DFT results

According to PET-OMat-S+D3(BJ) (machine-learned potential), orthorhombic SrThBr₆ (strontium thorium bromide) (space group Pmma) has a mean atomic volume of 30 A^3/atom.
At the HISS level, a (112̄0) slab of trigonal LiMnIrO₆ (lithium manganese iridium oxide) (space group P312) (10.0-Å-thick slab) shows a net magnetization of 0.4 μB per atom.
At the r2SCAN level, Ta_Sc (14-fold site) in rhombohedral intermetallic Sc₄PtPd₂Zn (space group R3̄m) (site fraction 1/16) shows an a-axis length of 4.647 Å, a c lattice constant of 23.01 Å, a mean dopant–neighbour distance over the 14 closest atoms of 3.006 Å and a volumetric strain based on volume per atom of -0.252 %.
According to vdW-DF-C09, a monoclinic RbCsSb₂S₄(100) slab (space group C2) (7.9-Å-thick slab) has a CBM depth below vacuum of 1.7 eV.
At the PBEsol level, a (100) slab of orthorhombic CaHfS₃ (calcium hafnium sulfide) (space group Pnma) (13.9-Å-thick slab) shows a CBM depth below vacuum of 4.3 eV.
At the HSE06 level, neutral Rh_In in trigonal intermetallic LaRhIn (space group P31m) (27-atom supercell, elemental reference states) (remark: doubtful: it includes the strain energy of another functional's geometry) shows a formation energy of 0.9 eV.
According to rSCAN, monoclinic AlGa₃P₂Sb₂ (space group Pm) has a calculated electronic band gap of 0.2 eV.
According to r2SCAN, tetragonal intermetallic MnFe₂Pt (space group I4/mmm) (remark: not the ground state) has a calculated electronic band gap of 0.0 eV.
At the r2SCAN level, the (010) surface of K3F2Br (space group Immm) (13.1 Å film) shows a specific surface energy of 0.2 J m⁻².
At the SevenNet-0+D3(BJ) (machine-learned potential) level, a (100) slab of orthorhombic SrMgGe (strontium magnesium germanide) (space group Pnma) (15.5-Å-thick slab) shows a specific surface energy of 1.0 J m⁻².
At the PBEsol level, a neutral Te vacancy (site 2 of 2) in MgGa2Se2Te2 (space group P1) (35-atom cell, from the pure elements) shows a formation energy of 2.0 eV.
At the LDA level, Tl substituting for Hg in Cu2HgSiSe4 (space group Pmn21) (1 in 4) shows a calculated gap between the highest occupied and lowest unoccupied levels of 0.000 eV.
According to r2SCAN, the (10-10) surface of Ca2Cu3 (space group P-3m1) (10.6 Å film) has a specific surface energy of 1.1 J m⁻².
At the PET-OMat-S (machine-learned potential) level, Ti8NiIrCo2 (space group I4/mmm) shows a polycrystalline transverse sound velocity of 2.987 km/s and a Debye temperature from elastic wave velocities of 406.1 K.
At the HSE06 level, a hexagonal Y₂O₃(101̄1) slab (space group P3̄m1) (11.1-Å-thick slab) shows an ionization potential of 2.5 eV.
At the r2SCAN level, Cr substituting for Ru in TaRuP (space group Pnma) (1 in 8) shows an energy of substitution of 0.8 eV.
According to PET-OMAD-S (machine-learned potential), tetragonal intermetallic Sc₃RuPd₂ (space group P4/mmm) has a shear modulus (VRH average) of 45.49 GPa, a Hill-averaged Young's modulus of 121.3 GPa, an elastic modulus C11 of 188.5 GPa, an elastic modulus C12 of 80.35 GPa, an elastic modulus C13 of 99.37 GPa and an elastic modulus C33 of 154.6 GPa.
According to r²SCAN+SOC, a neutral Ti vacancy (site 4 of 5) in Ti12InSn3 (space group Pmmm) (32-atom cell, from the pure elements) has a formation energy of 1.8 eV.
According to PBEsol, TiNbCN (space group P-6m2) has a bulk modulus K of 243 GPa.
At the HSE06 level, the (11-20) surface of SrMnF6 (space group R-3m) (10.7 Å film) shows an ionization potential of 10.7 eV.
According to r2SCAN, a (001) slab of monoclinic YAl₃O₆ (yttrium aluminum oxide) (space group C2/c) (10.2-Å-thick slab) has an ionization potential of 6.4 eV.
At the HSE06 level, S_As (site 1 of 2) in orthorhombic In₄P₂AsSb (space group Amm2) (25% S substitution) shows a calculated gap between the highest occupied and lowest unoccupied levels of 0.000 eV.
At the DD-RSH-CAM level, Cd_In in trigonal Ga₇InSe₆S₂ (space group P3m1) (site fraction 1/4) shows a calculated largest spacing between adjacent energy levels near the Fermi level of 1.214 eV and a calculated gap between the highest occupied and lowest unoccupied levels of 0.000 eV.
According to r2SCAN, Si_Sb (site 1 of 4) in rhombohedral Al₇P₂AsSb₄ (space group R3m) (site fraction 1/16) (remark: doubtful: the moment doesn't fit the electron count, so bands are partly filled on this k-mesh) has a total spin magnetic moment of the cell of 0.553 μ_B and a max. atomic spin moment ms of 0.051 μ_B.